First-principles data

Compound & Case & Method & Remark & Result \\
\hline
the gas-phase dissociative ionization e⁻ + CoHF2 → CoF2 + H⁺ + 2 e⁻ & - & r²SCAN-D4//ωB97X-D3(BJ) & not checked against measurements & thermodynamic energy threshold E_thr at 0 K 15.35 eV \\
vacant O site near the boundary between non-crystalline HfO₂ and non-crystalline SiO₂ & 2.7 Å into the amorphous HfO2 from interface 1, total charge 0, reaction: the O vacancy + H2 → 2 H on its cations & r2SCAN meta-GGA & one path at one site in one model; not checked against measurements & energy of the initial state with respect to the neutral site plus free H₂ 1.28 eV; energy at the top of the minimum-energy path relative to the unreacted neutral site and isolated H₂ 1.40 eV; final-state energy relative to the isolated neutral site and gas-phase H₂ -1.23 eV \\
gaseous GaMe2Cl & name: chlorodimethylgallium & binary-encounter-Bethe (BEB) theory on Hartree-Fock orbitals with an ωB97M-V threshold & not checked against measurements & electron-impact ionisation rate coefficient for Maxwellian electrons at kT = 2 eV 2.3e-16 m³/s; electron-impact ionisation rate coefficient for Maxwellian electrons at kT = 3 eV 2.1e-15 m³/s; electron-impact ionisation rate coefficient for Maxwellian electrons at kT = 5 eV 1.5e-14 m³/s; electron-impact ionisation rate coefficient for Maxwellian electrons at kT = 10 eV 8.1e-14 m³/s \\
In₂O₃(111) (bixbyite, fluorinated, F coverage 10.1 nm⁻²) & surface In atom (bonded to 2 F and 4 O; 2.1 Å below the surface's top heavy atom; one of 7 alike) & r²SCAN ΔSCF on r²SCAN+rVV10 geometries & its lab check passed, but had no case like this; one of several forms of this termination & indium 3d5/2 core-electron binding energy shift (ΔCEBE) from the same level in the substrate 0.66 eV; In 3d5/2 CLS in the initial-state approximation, relative to the substrate peak 0.37 eV; In 3d5/2 core-level shift from the substrate line (final-state part only) 0.29 eV \\